GeIrSc (P4/nmm), 193Ir Mössbauer spectrum by DFT (r2SCAN) -> ΔEQ(Ir) -0.27 mm/s, principal component of the electric field gradient at the iridium site -1.75 ×10²¹ V/m², electric field gradient asymmetry η at the iridium nucleus 0.00
O6RhSr2Zn (P2_1/c), temp. 300 K by DFT (r2SCAN) -> 50% quantile of the κL-weighted phonon frequency distribution 62 cm^-1, 90% quantile of the κL-weighted phonon frequency distribution 471 cm^-1
GaIrLaO6 (P-31c) by DFT (r2SCAN) -> principal component of the electric field gradient at the iridium site 2.89 ×10²¹ V/m², electric field gradient asymmetry η at the iridium nucleus 0.38, size of the Ir NMR quadrupolar coupling CQ 56.9 MHz, frequency of the uppermost Ir NQR line 29.1 MHz
CrN (Immm) by r2SCAN+SOC -> orbital magnetic moment of chromium with spins along c -0.019 Bohr magnetons